DFT results

At the r2SCAN level, CaB₂O₄-I shows an avg. on-site spring constant k of Ca of 119 N/m, an avg. on-site spring constant k of B of 659 N/m and an avg. on-site spring constant k of O of 404 N/m.
At the r2SCAN level, Nb₂Co₂InSb (space group I4̄2d, tetragonal) shows an avg. on-site spring constant k of Nb of 205 N/m, an avg. on-site spring constant k of Co of 200 N/m, an avg. on-site spring constant k of In of 185 N/m and an avg. on-site spring constant k of Sb of 225 N/m.
According to r2SCAN+U, Ca4Ti4O11 (space group P1) has an avg. on-site spring constant k of Ca of 112 N/m, an avg. on-site spring constant k of Ti of 309 N/m and an avg. on-site spring constant k of O of 175 N/m.
At the r2SCAN+rVV10 level, K₂PdAs₂ (space group Cmcm, orthorhombic) shows an avg. on-site spring constant k of K of 28 N/m, an avg. on-site spring constant k of Pd of 128 N/m and an avg. on-site spring constant k of As of 117 N/m.